DFT results

Si at the Σ19 (116)[1-10] STGB in bcc W, solute concentration at the boundary of 1 atom/0.62 nm² by r2SCAN (remark: this method missed its lab check) => impurity segregation energy from substitutional solution in bulk tungsten, energetically most favourable site (negative if bound) -2.26 eV